α-cristobalite SiO2(101) surface with a single-silanol density of 4.9 nm⁻², reaction O-SiH3* + NH3 → O-SiH2(NH2)* + H2 (co-reactant's ligand exchange; following O-H* + SiH3(NiPr2) → O-SiH3* + HNiPr2; the grafted Si is bonded to one O of the surface), 1.63 nm² slab cell / transition-state theory on rev-vdW-DF2//r2SCAN+rVV10 (remark: r2SCAN+rVV10 missed its lab check on barriers; a higher saddle may lie on the way) / log10 of the rate constant of crossing the barrier in s⁻¹ (from the adsorbed state, 300 °C) 0.2 / log10 of the rate constant of crossing the barrier in s⁻¹ (from the adsorbed state, 400 °C) 1.6
gas-phase dissociative electron attachment e⁻ + GaMeBr → GaBr + CH3⁻ / ωB97M-V//ωB97X-D3(BJ) (remark: not checked against measurements) / thermochemical threshold energy at 0 K 0.79 eV
Zr(NMe2)4 adsorbed on bare Ir(111), molecular adsorption, coverage 0.98 nm⁻² / vdW-DF2 (remark: the same calculation in r2SCAN+rVV10 missed its lab check) / adsorption energy (negative if bound) -2.29 eV
gas-phase dissociative electron attachment e⁻ + CuCp(SMe2) → Cu(SMe2) + Cp⁻ / B2GP-PLYP-D3(BJ)//ωB97X-D3(BJ) (remark: not checked against measurements) / thermochemical threshold energy at 0 K 1.73 eV
the reaction Hacac* → acac* + H* on Al/Rh-terminated RhAl(110), Hacac: acetylacetone (enol), acac: acetylacetonate / rev-vdW-DF2 (remark: not checked against measurements) / reaction energy (each species adsorbed separately) -0.60 eV
H-transfer step from adsorbed RuH2(PF3)2 to the Ru(0001) surface, RuH2(PF3)2* → RuH(PF3)2* + H* / harmonic transition-state theory on RPBE//rev-vdW-DF2 (remark: a bond is so stretched that an adsorbate may be little more than its pieces; a ligand is bound by another atom than usual) / log10 of the backward rate constant in s⁻¹ (300 °C, per site at unit coverages) 10.9
low-density amorphous InGaZnO4 (4.75 g/cm³), O atom (bonded to 2 In and 1 Zn; 3.20 Å from the defect) at an O vacancy holding one H (charge -1; as H on metal; the missing O was bonded to 2 In and 1 Ga; nearest metals Ga at 1.9 Å, In at 2.0 Å, In at 3.1 Å, Zn at 3.1 Å and In at 3.8 Å) / LAK on r2SCAN geometries (remark: such values missed their lab check; a learned potential made the glass; it may ionize in a larger cell; metals trap two of the electrons, and in HSE06 such forms are almost never as stable as charge +1; the sign means little, as η is near 1) / quadrupole coupling C_Q of ¹⁷O 3.21 MHz
bare Mo(110) slab, Cl atom (bonded to 3 Mo of the surface) of reacted HCl (split into Cl (on Mo) and H (on Mo)), adsorbate coverage of 0.89 per nm² / PBEsol ΔSCF on r2SCAN+rVV10 geometries (remark: not checked against measurements; other products may be lower) / core-level Cl 2p3/2 binding-energy shift (relative to Cl bonded to H in gaseous HCl, after adding the adsorbate-free surface's work function) -3.20 eV
amorphous In-Ga-Zn-O (In:Ga:Zn = 4:1:1), O atom (bonded to 2 In, 1 Ga and 1 Zn; 3.84 Å from the defect) at an O vacancy holding two H (charge 0; as two H on metals; the missing O was bonded to 3 In and 1 Ga; nearest metals In at 2.2 Å, In at 2.2 Å, In at 2.2 Å, Ga at 2.3 Å and In at 3.1 Å) / LAK on r2SCAN geometries (remark: such values missed their lab check; a learned potential made the glass) / quadrupole coupling C_Q of ¹⁷O -1.89 MHz
gaseous AlMe(Me-amd), name: (N,N'-dimethylacetamidinato)(methyl)aluminium / binary-encounter-Bethe (BEB) theory on Hartree-Fock orbitals with an ωB97M-V threshold (remark: not checked against measurements) / total electron-impact ionization cross section at 50 eV 19.2 Å² / total electron-impact ionization cross section at 70 eV 20.2 Å² / total electron-impact ionization cross section at 100 eV 19.4 Å² / total electron-impact ionization cross section at 200 eV 15.3 Å² / total electron-impact ionization cross section at 500 eV 8.87 Å² / total electron-impact ionization cross section at 1000 eV 5.36 Å²
CH3C(C)(CH2)NH2(ads) → CH3C(CH2)NH2(ads) + C(ads) on Co(0001) / rev-vdW-DF2 (remark: not checked against measurements) / reaction energy (each species adsorbed separately) 0.03 eV
product complex that precedes separation into Al(CH3)2F and Si(CH3)(OSiH3)3 in the vapor-phase Al(CH3)3 + SiF(OSiH3)3 reaction, singlet; second reactant: a molecular model of a fluoride; surface modeled: silica / ωB97X-D3(BJ) / entropy at 298 K and 1 bar relative to the separated reactants -193.8 J/(mol K) / Al-O distance (additional bond between the two reactants) 1.96 Å / Al-O Mayer bond order (additional bond between the two reactants) 0.46 / total Hirshfeld charge on the first reactant's atoms 0.05 e
a-HfO2 slab with 6.7 surface OH per nm², trichloro(cyclopentadienyl)hafnium adsorbed on a full inhibitor layer of bis(dimethylamino)dimethylsilane (bound by SiMe2(NMe2)2 + H* → SiC4H12N* + C2H7N; 1.7 per nm²), cell footprint 1.19 nm², gas pressure set to 10 Pa / transition-state theory on optB88-vdW//r2SCAN+rVV10 (remark: not checked against measurements; one patch of a glass that a learned potential made; with estimated vibrations) / log10 of the equilibrium fractional coverage by the intact molecule, ignoring reactions (250 °C) -7.7
transition state for the gas-phase silylation reaction MoCl5 + SiH2Cl2 → Mo(SiHCl2)Cl4 + HCl, via the spin-doublet route / ωB97X-V / magnitude of the imaginary frequency 651 cm-1 / Mo-H distance (additional bond between the two reactants) 1.91 Å / Mo-H Mayer bond order (additional bond between the two reactants) 0.22 / total Hirshfeld charge on the first reactant's atoms -0.11 e / net spin population on the first reactant's atoms 1.05
GaAs in No. 216, C_As at the (111) extrinsic stacking fault, q = -1 / HSE06 on r2SCAN geometries (VASP) (remark: not checked against measurements; uncertain by about 0.005 eV from the potential step across the fault) / segregation energy (on the site nearest the fault plane, negative if bound, from the side of the polar fault on which the guest's energy is lower) 0.021 eV / segregation energy (on the lowest site near the fault, negative if bound, from the side of the polar fault on which the guest's energy is lower) 0.016 eV
amorphous In-Ga-Zn-O (In:Ga:Zn = 3:1:1), O atom (neighbours Ga at 1.82 Å (which has 4 O), Zn at 1.94 Å (4 O), In at 2.13 Å (5 O); 2.5 Å from the defect) at interstitial H (charge -1; as H on metal; nearest metals Zn at 1.7 Å, In at 1.9 Å, Zn at 2.5 Å, Ga at 3.0 Å and In at 3.1 Å) / DFT-r2SCAN (remark: such values missed their lab check; a learned potential made the glass; usually not the lowest form at this charge) / quadrupole coupling C_Q of ¹⁷O 4.98 MHz / field-gradient asymmetry η 0.16
bare C54-TiSi2(001), O atom (bonded to Ru, and to Si and Ti of the surface; one of 2 alike) of intact adsorbed RuO4, coverage 0.64 per nm² / PBEsol ΔSCF on r2SCAN+rVV10 geometries (remark: its lab check passed, but had no case like this; the thin slab distorts; the surface is metastable, as it has a lower form; partly dissociated, with a bond stretched by over 18%; at best metastable, as a reacted form is lower; a bond of the surface opens) / core-level O 1s binding energy (from the Fermi level, calibrated to one measured line) 530.53 eV
dissociation of CH3CH2CH2C* into CH3CH2CHC* and H* on Si-terminated hexagonal MoSi2(10-11) / harmonic transition-state theory on rev-vdW-DF2 (remark: this method missed its lab check on barriers) / log10 of the forward rate constant in s⁻¹ (200 °C) 10.3 / log10 of the forward rate constant in s⁻¹ (300 °C) 10.8 / log10 of the forward rate constant in s⁻¹ (400 °C) 11.1 / log10 of the backward rate constant in s⁻¹ (300 °C, per site at unit coverages) 8.5
an isolated pair of neutral Mn and Pb atoms, lowest electronic state found, spin-unrestricted / scalar-relativistic r2SCAN / expectation value of S² (1.4 Å apart) 1.78 / expectation value of S² (1.5 Å apart) 4.48 / expectation value of S² (1.6 Å apart) 4.45 / expectation value of S² (1.8 Å apart) 4.55 / expectation value of S² (2 Å apart) 4.90 / expectation value of S² (2.2 Å apart) 5.21
Cu(111) (clean surface), octylphosphonic acid adsorbed, lateral cell area: 1.48 nm² / RPBE//r2SCAN+rVV10 (remark: not checked against measurements; crowded by its periodic images) / molecular adsorption energy (negative if bound) 0.54 eV
4H-SiC, O_i–S_C center, 4H polytype, charge 0, Cs symmetry, local vibrational mode: the 2nd highest of 2, in a phonon gap / PBEsol at r2SCAN's lattice (remark: its lab check passed, but had no case like this; the structure may be metastable in r2SCAN) / harmonic wavenumber 687 cm-1
RbAg5Se3 in No. 125, structure optimized with r2SCAN / r2SCAN + SOC (remark: its Fermi surface is small, so slight doping could change this greatly) / ballistic conductance per area (across the (001) plane) 0.0102 ×10¹⁵ S/m² / ballistic conductance per area (across the (100) plane) 0.0166 ×10¹⁵ S/m² / ballistic conductance per area (across the (110) plane) 0.0162 ×10¹⁵ S/m² / ballistic conductance per area (across the (101) plane) 0.0155 ×10¹⁵ S/m² / ballistic conductance per area (across the (111) plane) 0.0156 ×10¹⁵ S/m²
Hf0.5Zr0.5O2 (Pca2₁) doped with Te at 12.5% of the cation sublattice, σ = 0, Hf14Zr14Te4O64 SQS (one configuration), monodomain, direction 1 = longest axis, direction 3 = +P defined from the fluorite structure / r2SCAN+rVV10 / clamped-ion elastic constant C33 414 GPa
Ru atom occupying an Ta site in amorphous Ta40W35Si25, site-averaged / PBEsol on r2SCAN geometries (remark: not checked against measurements; a learned potential made the glass; only 2 sites gave a value) / substitution energy (against bulk Ru and bulk Ta) 0.03 eV